{"compound": "SrHg3Ti4O12", "space_group": "R3, no. 146", "method": "Meep, on r²SCAN with the gap of HSE06", "efficiency of one zone of a flat lens at a wavelength of 532 nm [%]": 66}
{"compound": "Pb2HfTiO6", "space_group": "P21/c, no. 14", "method": "Meep, on r²SCAN with the gap of HSE06", "efficiency of one zone of a flat lens at a wavelength of 532 nm [%]": 61}
{"compound": "AgHg3Ti3NbO12", "space_group": "R-3", "method": "Meep, on r²SCAN with the gap of HSE06", "efficiency of one zone of a flat lens at a wavelength of 532 nm [%]": 66}
{"compound": "lanthanum oxytelluride", "space_group": "I4/mmm, no. 139", "method": "Meep, on r²SCAN+rVV10 with the gap of HSE06", "efficiency of one zone of a flat lens at a wavelength of 532 nm [%]": 68}
{"compound": "BaCaMgTe3", "space_group": "Pnma, no. 62", "method": "Meep, on r²SCAN with the gap of HSE06", "efficiency of one zone of a flat lens at a wavelength of 532 nm [%]": 69}
{"compound": "HfTiNb2O6N2", "space_group": "P-1", "method": "Meep, on r²SCAN with the gap of HSE06", "efficiency of one zone of a flat lens at a wavelength of 532 nm [%]": 71}
{"compound": "silicon diselenide", "space_group": "I-42d, no. 122", "method": "Meep, on r²SCAN with the gap of HSE06", "efficiency of one zone of a flat lens at a wavelength of 532 nm [%]": 66}
{"compound": "La2ZrTiO4N2", "space_group": "P21, no. 4", "method": "Meep, on r²SCAN with the gap of HSE06", "efficiency of one zone of a flat lens at a wavelength of 532 nm [%]": 68}
{"compound": "Zn2HfTiN4", "space_group": "Pmn21, no. 31", "method": "Meep, on r²SCAN with the gap of HSE06", "efficiency of one zone of a flat lens at a wavelength of 532 nm [%]": 67}
{"compound": "WN2", "space_group": "Fd-3m", "method": "Meep, on r²SCAN with the gap of HSE06", "efficiency of one zone of a flat lens at a wavelength of 532 nm [%]": 10}
{"compound": "Al3BS2", "space_group": "P63/mmc", "method": "Meep, on r²SCAN with the gap of HSE06", "efficiency of one zone of a flat lens at a wavelength of 532 nm [%]": 65}
{"compound": "4H-silicon carbide", "space_group": "P63mc, no. 186", "method": "Meep, on r²SCAN with the gap of HSE06", "efficiency of one zone of a flat lens at a wavelength of 532 nm [%]": 65}
{"compound": "Ti2TeO6", "space_group": "C2, no. 5", "method": "Meep, on r²SCAN+rVV10 with the gap of HSE06", "efficiency of one zone of a flat lens at a wavelength of 532 nm [%]": 62}
{"compound": "ThZrGe2NbN7", "space_group": "Cmm2", "method": "Meep, on r²SCAN with the gap of HSE06", "efficiency of one zone of a flat lens at a wavelength of 532 nm [%]": 69}
{"compound": "HfNbO3N", "space_group": "P21, no. 4", "method": "Meep, on r²SCAN with the gap of HSE06", "efficiency of one zone of a flat lens at a wavelength of 532 nm [%]": 63}
{"compound": "PbHfTiSnO6", "space_group": "R3m, no. 160", "method": "Meep, on r²SCAN with the gap of HSE06", "efficiency of one zone of a flat lens at a wavelength of 532 nm [%]": 59}
{"compound": "HfTi5O12", "space_group": "Cmmm, no. 65", "method": "Meep, on r²SCAN with the gap of HSE06", "efficiency of one zone of a flat lens at a wavelength of 532 nm [%]": 58}
{"compound": "WSb2O6", "space_group": "P-1, no. 2", "method": "Meep, on r²SCAN with the gap of HSE06", "efficiency of one zone of a flat lens at a wavelength of 532 nm [%]": 55}
{"compound": "Ba4HfTi3O12", "space_group": "I4mm, no. 107", "method": "Meep, on r²SCAN with the gap of HSE06", "efficiency of one zone of a flat lens at a wavelength of 532 nm [%]": 42}
{"compound": "La2Ac4O6Te3", "space_group": "Fmmm, no. 69", "method": "Meep, on r²SCAN+rVV10 with the gap of HSE06", "efficiency of one zone of a flat lens at a wavelength of 532 nm [%]": 65}
{"compound": "LiY6Al3Se14", "space_group": "P3", "system": "gap: HSE06, wavelength: 532, pitch: 239, height: 266", "method": "an index that was given by hand", "remark": "with an index that was given by hand", "efficiency of one zone of a flat lens at a wavelength of 532 nm [%]": 80, "n_film(532 nm)": 3.00, "k (film, λ = 532 nm)": 0.00}
{"compound": "La3TiN4F", "space_group": "I4/mcm, no. 140", "method": "Meep, on r²SCAN with the gap of HSE06", "efficiency of one zone of a flat lens at a wavelength of 532 nm [%]": 75}